First-principles data

1. α-cristobalite SiO₂(101) surface with 4.9 single silanol groups per nm², band of the Hf-Cl stretch of Cl bonded to Hf (one mode per cell) at the reacting site before the step O-HfCl2(OH)* + H2O → O-HfCl(OH)2* + HCl (earlier: HfCl4 binds at O-H and loses Cl as HCl, then H2O replaces the grafted group's Cl with OH, releasing HCl), 1.6 nm² surface cell: rev-vdW-DF2 (remark: such values missed their lab check in r2SCAN+rVV10; less sure, as it couples to atoms that were held) ω_harm 363 cm-1
2. amorphous HfO₂ with 6.7 OH/nm², band of the O-H stretch of hydrogen-bonded OH bonded to Hf (one mode per cell) at the reacting site before the step O-H* + MoO2Cl2 → O-MoO2Cl* + HCl, 1.2 nm² surface cell: rev-vdW-DF2 (remark: such values missed their lab check in r2SCAN+rVV10; one small patch, and a learned potential made the glass) ω_harm 3514 cm-1
3. bare Ru(0001), band of the symmetric Ru-O stretch of O bonded to two Ru (one mode per cell) at the reacting site after the step RuO4 → RuO3* + O*, 1.0 nm² cell: GGA-PBEsol (remark: such values missed their lab check in r2SCAN+rVV10; the product may have lower forms) ω_harm 626 cm-1